Computed values

Formula	Case	Method	In-Cl distance (bond that the reaction breaks) [Å]	In-Cl Mayer bond order (bond that the reaction breaks)	H-Br distance (bond that the reaction breaks) [Å]	H-Br Mayer bond order (bond that the reaction breaks)	In-Br distance (bond that the reaction forms) [Å]	In-Br Mayer bond order (bond that the reaction forms)
pre-reaction complex of the gas-phase protolysis InCl$_{3}$ + HBr → InBrCl$_{2}$ + HCl	singlet state	ωB97X-D3(BJ)	2.31	0.97	1.43	0.94	2.84	0.32